First-principles data

Crystal  Space group  Case  Method  Remark  Isotropic HFCC for ¹³C [MHz]  ¹³C anisotropic hyperfine parameter b (A∥ = a + 2b) [MHz]
diamond (C)  -  tin-oxygen pair (SnC–OC), charge +1, spin 1/2, about Cs symmetry, nucleus: C with 4 C at 1.53 to 1.55 Å, 2.32 Å from the atom with the most spin, mean of 2 alike  r2SCAN on HSE06 geometries  in a test radical the isotropic part was over 25% off the all-electron value  42.4  5.62
4H-SiC  P63mc  Sc on Si's site next to interstitial F, 4H polytype, charge +1, spin 1/2, on the quasi-cubic site of Si, about Cs symmetry, nucleus: C with 3 Si at 1.86 to 1.88 Å and 1 Sc at 2.17 Å, with the most spin  r2SCAN on HSE06 geometries  in a test radical the isotropic part was over 25% off the all-electron value  103  55.2